AgScP2O7 (C2)
functional: r²SCAN
theoretical lowest direct bandgap: 3.75 eV

Ba1 F6 Nb1 (R-3m)
functional: HSE06
theoretical lowest direct bandgap: 2.33 eV

Ag1 F6 Ru1 Tl1 (C2)
functional: HSE06
theoretical lowest direct bandgap: 2.48 eV

Au1 Fr3 Rb2 Sb2 (R-3m)
functional: HSE06
theoretical lowest direct bandgap: 1.72 eV
theoretical energy gap including spin-orbit interaction: 1.17 eV
theoretical minimum vertical band gap in the presence of SOC: 1.55 eV

La2 Se4 Zn1 (Fd-3m)
functional: GW (G₀W₀@r²SCAN)
theoretical lowest direct bandgap: 1.33 eV
quasiparticle weight at the valence band maximum: 0.75
QP weight at the CBM: 0.78
theoretical energy gap including spin-orbit interaction: 1.21 eV
theoretical minimum vertical band gap in the presence of SOC: 1.21 eV
experimental value: La2 Se4 Zn1 (phase not stated): band gap 1.86 eV

Fe1 Li2 O8 P2 (P-1)
functional: HSE06
theoretical lowest direct bandgap: 2.52 eV

C14H12MnN2O6 (P2_1/c)
functional: HSE06
theoretical lowest direct bandgap: 2.58 eV

Cu1 Hf1 Li2 O4 (I-4m2)
functional: HSE06
theoretical lowest direct bandgap: 2.94 eV
theoretical energy gap including spin-orbit interaction: 2.90 eV

Pa1 Se3 Tl1 (R-3)
functional: HSE06
theoretical lowest direct bandgap: 1.46 eV
theoretical energy gap including spin-orbit interaction: 1.21 eV
theoretical minimum vertical band gap in the presence of SOC: 1.24 eV

Er2 O4 Se1 Si1 (Pbcm)
functional: HSE06
remark: 4f levels left out
theoretical lowest direct bandgap: 3.72 eV

Ca2PbHgCl8 (P2/m)
functional: HSE06
theoretical lowest direct bandgap: 4.10 eV
theoretical energy gap including spin-orbit interaction: 3.71 eV
theoretical minimum vertical band gap in the presence of SOC: 4.07 eV

SrLaAgTeSe2 (Cmcm)
functional: HSE06
theoretical lowest direct bandgap: 2.01 eV
theoretical energy gap including spin-orbit interaction: 1.83 eV
theoretical minimum vertical band gap in the presence of SOC: 1.88 eV

CaVSi4O10 (P4/ncc)
functional: HSE06
theoretical lowest direct bandgap: 3.28 eV

AsO2 (C2/c)
functional: HSE06
theoretical lowest direct bandgap: 3.54 eV
theoretical energy gap including spin-orbit interaction: 3.52 eV

F2 Nd2 O1 Se1 (P6_3/m)
functional: HSE06
remark: 4f levels left out
theoretical lowest direct bandgap: 3.67 eV

Mn1 Na2 O4 Zn1 (P2/m)
functional: HSE06
theoretical lowest direct bandgap: 2.72 eV